DFT results

trisilylamine adsorbed on α-cristobalite SiO2(101) with 4.9 F per nm², coverage 0.61 per nm², intact; HSE06-D3//r2SCAN+rVV10 (remark: not checked against measurements); adsorption energy, defined as E(adsorbate/surface) − E(surface) − E(free adsorbate) -0.51 eV